DFT results

pristine Ru(0001), dicarbonyl(cyclopentadienyl)(ethyl)ruthenium adsorbed on a full inhibitor layer of acetylacetone (enol) (bound by Hacac → C5H7O2* + ½ H2; 2.5 per nm²), lateral cell area: 1.57 nm² by optB88-vdW//r2SCAN+rVV10 (remark: not checked against measurements) → energy of molecular adsorption, with negative values meaning bound -0.94 eV
bare TiN(100), dichlorodimethylsilane adsorbed, 1.16 nm² cell by rev-vdW-DF2//r2SCAN+rVV10 (remark: not checked against measurements) → energy of molecular adsorption, with negative values meaning bound -1.30 eV
amorphous SiO₂ with 4.1 OH per 100 Å² of surface, tricarbonyl(cycloheptatriene)molybdenum adsorbed on a full inhibitor layer of acetic acid (bound by AcOH + OH* → C2H3O2* + H2O; 3.4 per nm²), lateral cell area: 1.45 nm² by ωB97M-V//r2SCAN+rVV10 (remark: not checked against measurements; one patch of a glass that a learned potential made; the slab has a lower form) → energy of molecular adsorption, with negative values meaning bound -0.81 eV
a-Si₃N₄ with 4.3 NH₂/nm² and 4.3 NH/nm², butylsilane adsorbed, lateral cell area: 1.16 nm² by r2SCAN+rVV10 (remark: not checked against measurements; one patch of a glass that a learned potential made; the slab has a lower form) → energy of molecular adsorption, with negative values meaning bound -0.66 eV
pristine W(110), methoxo(methyl)bis(methylcyclopentadienyl)hafnium adsorbed on a full inhibitor layer of acetylacetone (enol) (bound by Hacac → C5H7O2* + ½ H2; 2.7 per nm²), lateral cell area: 1.48 nm² by rev-vdW-DF2//r2SCAN+rVV10 (remark: not checked against measurements) → energy of molecular adsorption, with negative values meaning bound -0.68 eV
amorphous HfO2 with 6.7 OH per nm², butyltrihydroxysilane adsorbed, 1.19 nm² cell by ωB97M-V//r2SCAN+rVV10 (remark: not checked against measurements; one patch of a glass that a learned potential made) → energy of molecular adsorption, with negative values meaning bound -1.97 eV
pristine Mo(110), MoCl5 adsorbed on a full inhibitor layer of butanal (bound by butanal → C4H7O* + ½ H2; 5.9 per nm²), less one molecule per cell,, lateral cell area: 1.54 nm² by rev-vdW-DF2//r2SCAN+rVV10 (remark: not checked against measurements; the adsorbed precursor is ionized, so this holds only at about one per cell) → energy of molecular adsorption, with negative values meaning bound -1.40 eV
amorphous Ta2O5 with 4.7 OH per nm², MoO2Cl2 adsorbed on a full inhibitor layer of ethanol (bound by EtOH + OH* → C2H5O* + H2O; 4.7 per nm²), 1.27 nm² cell by ωB97M-V//r2SCAN+rVV10 (remark: not checked against measurements; one patch of a glass that a learned potential made; the slab has a lower form) → energy of molecular adsorption, with negative values meaning bound -0.98 eV
amorphous WO₃, OH coverage 4.1 nm⁻² (native WOx model), bis(ethylcyclopentadienyl)ruthenium adsorbed on a full inhibitor layer of trimethoxy(propyl)silane (bound by Si(nPr)(OMe)3 + H* → SiC5H13O2* + CH4O; 2.0 per nm²), lateral cell area: 1.46 nm² by r2SCAN+rVV10 (remark: not checked against measurements; one patch of a glass that a learned potential made) → energy of molecular adsorption, with negative values meaning bound -0.78 eV
bare amorphous Al₂O₃ substrate, bis(ethylcyclopentadienyl)ruthenium adsorbed on a full inhibitor layer of (dimethylamino)trimethylsilane (bound by SiMe3(NMe2) → SiC4H12N* + CH3*; 0.9 per nm²), lateral cell area: 1.11 nm² by optB88-vdW//r2SCAN+rVV10 (remark: not checked against measurements; one patch of a glass that a learned potential made) → energy of molecular adsorption, with negative values meaning bound -1.53 eV
pristine Cu(111), HfI4 adsorbed on a full inhibitor layer of butanethiol (bound by BuSH → C4H9S* + ½ H2; 6.1 per nm²), lateral cell area: 1.48 nm² by optB88-vdW//r2SCAN+rVV10 (remark: not checked against measurements) → energy of molecular adsorption, with negative values meaning bound -0.58 eV
2×1-reconstructed Si(100) with both atoms of each dimer terminated by one H apiece, HfCl4 adsorbed, lateral cell area: 1.18 nm² by ωB97M-V//r2SCAN+rVV10 (remark: not checked against measurements) → energy of molecular adsorption, with negative values meaning bound -0.58 eV
Cu₂O(100) with 5.6 bridging OH/nm² (model of native copper oxide), (cyclopentadienyl)tris(dimethylamido)hafnium adsorbed, lateral cell area: 1.43 nm² by HSE06-D3(BJ)//r2SCAN+rVV10 (remark: not checked against measurements) → energy of molecular adsorption, with negative values meaning bound -1.34 eV
AlN(0001) surface terminated by NH₂ on three quarters of the top Al and by NH₃ on the remaining quarter, (benzene)(1,3-cyclohexadiene)ruthenium adsorbed, lateral cell area: 1.00 nm² by rev-vdW-DF2//r2SCAN+rVV10 (remark: not checked against measurements; the polar slab has an unscreened field) → energy of molecular adsorption, with negative values meaning bound -0.53 eV
clean (001) surface of C54-TiSi₂, MoO2Cl2 adsorbed on a full inhibitor layer of pyridine (bound by pyridine → C5H4N* + H*; 3.8 per nm²), less one molecule per cell,, lateral cell area: 1.57 nm² by rev-vdW-DF2//r2SCAN+rVV10 (remark: not checked against measurements; the slab has a lower form) → energy of molecular adsorption, with negative values meaning bound -1.55 eV